DFT results

Task: estimate the r2SCAN + spin-orbit coupling result for GaLi4SbO6 (No. 5).
Answer: spin splitting of the valence band 2 meV and spin splitting ΔCB 0.00 meV

Q: What does r²SCAN give for Bi2S3O12 (No. 14)?
A: The electron mass 2° off the [10−1] direction is 1.4 m_e, the electron mass parallel to the b-axis is 2.5 m_e and the electron mass in a direction 24° away from the perpendicular to the b–c plane is 3.8 m_e.

Q: What does r2SCAN+rVV10 shifted to the HSE06 gap give for TcNaCl4 (No. 2)?
A: The refractive index in the long-wavelength limit is 2.08, the high-frequency dielectric constant ε∞ is 4.33, the index of refraction n for 589 nm light is 2.20, the long-wavelength birefringence is 0.091, the double refraction for 589 nm light is 0.126 and the V-number is 10.

Q: What does r²SCAN give for Zn5Rh6Zr (No. 65)?
A: The mean Bader charge on zirconium atoms is 1.72 e, the mean Bader charge on rhodium atoms is -0.63 e and the mean Bader charge on zinc atoms is 0.41 e.

Q: What does r²SCAN give for Ag4Sc5La (No. 123)?
A: The number of electrons in occupied 4d states per Ag atom is 9.7 and the barycentre of the filled part of the Ag 4d band referenced to the Fermi energy is -5.35 eV.

Task: estimate the r²SCAN result for Al3AuRh2Zr3 (No. 189) (remark: metallic, and in good metals electrons carry most of the heat).
Answer: κel at 300 K from the Wiedemann–Franz relation 24 W/(m·K), B/G 2.19, vl 5.60 km s⁻¹, transverse wave speed cT 2.98 km s⁻¹, Debye sound velocity vD 3.33 km s⁻¹, Debye temperature TD 381 K and theoretical minimum κL 0.95 W/(m·K)

Q: What does r²SCAN give for CaZnNp2O8 (Cmmm)?
A: The Np-site μ_spin magnitude (incl. SOC) is 0.86 Bohr magnetons.

Q: What does r²SCAN give for ScMg2CBi (No. 123)?
A: The Sc-site Vzz is -12.9 ×10²¹ V/m², the asymmetry parameter η of the Sc EFG tensor is 0.00, the magnitude of CQ(Sc) is 68.6 MHz, the Sc NQR frequency ν_NQR (highest line) is 14.7 MHz, the Mg-site Vzz is -4.80 ×10²¹ V/m² and the asymmetry parameter η of the Mg EFG tensor is 0.16.

Q: What does HSE give for C7H5AlCl2O2 (No. 2)?
A: The calculated smallest direct band-gap energy Eg,dir is 4.13 eV and the calculated SOC-corrected band gap is 4.09 eV.

Task: estimate the r²SCAN result for Zn5Sr4Ba (No. 123).
Answer: dip position in the reflection spectrum 690 nm and reflectance at the dip 58 %

Q: What does r2SCAN+rVV10 give for TaBa2Se2S2 (No. 139)?
A: The nearest-neighbour Ta–S distance is 2.40 angstrom, the nearest-neighbour Ta–Se distance is 2.68 angstrom and the nearest-neighbour Ba–Se distance is 3.23 angstrom.

Q: What does HSE give for InYGeS4 (No. 4)?
A: The calculated smallest direct band-gap energy Eg,dir is 2.19 eV and the calculated SOC-corrected band gap is 2.14 eV.

Q: What does r²SCAN give for Zn2SrF6 (No. 162)?
A: The first-order pressure coefficient of the electronic gap is 29.2 meV/GPa, the calculated dE_g/d ln V is -2.15 eV, the calculated volume deformation potential of the minimum direct band gap is -2.56 eV and the hydrostatic bulk modulus is 73.8 GPa.

Task: estimate the r2SCAN+U result for FeLiF3 (No. 11).
Answer: electron effective mass along a direction 7° from [100] 0.85 m_e, electron mass parallel to the b-axis 0.92 m_e and effective mass of electrons at an angle of 7° to the normal of the ab plane 1.1 m_e

Task: estimate the r2SCAN+rVV10 result for ThPbF6 (No. 13).
Answer: mh* (DOS) 2.1 m_e, NV (300 K) 7.7e+19 cm^-3 and ΔE(VB1–VB2) 0.16 eV

Task: estimate the r2SCAN+rVV10 result for PuCuCsSe3 (No. 63).
Answer: number of electrons in occupied 5p states per Cs atom 6.0, mean energy of the filled cesium 5p states measured from the valence band edge -8.38 eV, number of electrons in occupied 3d states per Cu atom 9.7, mean energy of the filled copper 3d states measured from the valence band edge -2.04 eV, number of electrons in occupied 6d states per Pu atom 2.5 and number of electrons in occupied 5f states per Pu atom 5.1

Q: What does r2SCAN+rVV10 give for MnRb2Po2S6 (No. 193)?
A: The nearest-neighbour Mn–S distance is 2.62 angstrom, the nearest-neighbour Po–S distance is 2.74 angstrom and the nearest-neighbour Rb–S distance is 3.36 angstrom.

Q: What does r²SCAN give for Sr3Ga2Se6O18 (No. 167)?
A: The ⟨V_Bader⟩(Sr) is 17.0 Å³, the ⟨V_Bader⟩(Ga) is 7.0 Å³, the ⟨V_Bader⟩(Se) is 16.2 Å³ and the ⟨V_Bader⟩(O) is 14.9 Å³.

Task: estimate the r2SCAN shifted to the HSE06 gap result for HoNaRb2F6 (No. 87) (remark: 4f levels left out).
Answer: direct absorption edge (α = 1 μm⁻¹) 9.01 eV, calculated absorption onset relative to the band gap 0.11 eV, direct absorption edge (α = 10 μm⁻¹) 9.85 eV, α_direct at λ = 589 nm 0.00 per μm and theoretical maximum power conversion efficiency of a 0.5 μm thick solar cell from direct absorption 0.0 %

Task: estimate the r²SCAN result for AgPt3La2As4 (No. 115).
Answer: lightness (L*) 73, a* -2, CIELAB yellow-blue coordinate b* -2 and C* 3

Task: estimate the r²SCAN result for Ga2Mg5 (No. 72).
Answer: ρλ figure of merit along the worst transport axis 16.4 ×10⁻¹⁶ Ω m²

Task: estimate the r²SCAN result for AuCo2Hf5 (No. 140).
Answer: Hf 5d projected DOS at the Fermi level (states/eV per Hf atom) 0.80, Co 3d projected DOS at the Fermi level (states/eV per Co atom) 0.73 and Au 5d projected DOS at the Fermi level (states/eV per Au atom) 0.074

Task: estimate the r²SCAN result for Hf4C2SbS (No. 187).
Answer: Im ε_inter at ħω = 3 eV 11 and Im ε_inter at ħω = 5 eV 9.6

Task: estimate the r²SCAN result for monoclinic ErO2H.
Answer: electron mass parallel to the b-axis 0.39 m_e, electron mass in a direction 2° away from the perpendicular to the b–c plane 0.48 m_e and me* at 2° from c 0.53 m_e

Task: estimate the r²SCAN result for Zn7Ag3 (No. 12).
Answer: Im ε_inter at ħω = 3 eV 7.5 and Im ε_inter at ħω = 5 eV 2.5

Task: estimate the r2SCAN + spin-orbit coupling result for GaScCs2S4 (No. 70).
Answer: r2SCAN band gap with spin-orbit coupling 3.28 eV

Task: estimate the r²SCAN result for PdNi4V5 (No. 123).
Answer: number of electrons in occupied 3d states per V atom 4.0, barycentre of the filled part of the V 3d band referenced to the Fermi energy -1.87 eV, number of electrons in occupied 3d states per Ni atom 8.8, barycentre of the filled part of the Ni 3d band referenced to the Fermi energy -2.47 eV, number of electrons in occupied 4d states per Pd atom 9.2 and barycentre of the filled part of the Pd 4d band referenced to the Fermi energy -3.96 eV

Q: What does r²SCAN give for Al2YbGe2 (No. 164)?
A: The Im ε_inter at ħω = 0.5 eV is 17, the Im ε_inter at ħω = 0.75 eV is 12, the Im ε_inter at ħω = 1 eV is 10, the Im ε_inter at ħω = 1.25 eV is 7.6, the Im ε_inter at ħω = 1.5 eV is 6.8 and the Im ε_inter at ħω = 2 eV is 12.

Task: estimate the HSE result for KFeS2O9 (No. 11).
Answer: calculated smallest direct band-gap energy Eg,dir 2.77 eV

Q: What does r²SCAN give for KNa4Cu3Cl12 (Im-3)?
A: The asymmetry parameter η of the Cu EFG tensor is 0.04, the magnitude of CQ(Cu) is 54.8 MHz, the Cu NQR frequency ν_NQR (highest line) is 27.4 MHz, the Cl-site Vzz is 17.2 ×10²¹ V/m², the asymmetry parameter η of the Cl EFG tensor is 0.31 and the magnitude of CQ(Cl) is 33.9 MHz.

Q: What does r²SCAN give for CuPt6Ni (No. 123)?
A: The density of electronic states at εF is 0.86 per eV per atom.

Q: What does r2SCAN shifted to the HSE06 gap + spin-orbit coupling give for Pb5Ga3F19 (I4cm)?
A: The refractive index in the long-wavelength limit is 1.70, the high-frequency dielectric constant ε∞ is 2.89, the index of refraction n for 589 nm light is 1.72, the long-wavelength birefringence is 0.022, the double refraction for 589 nm light is 0.024 and the V-number is 41.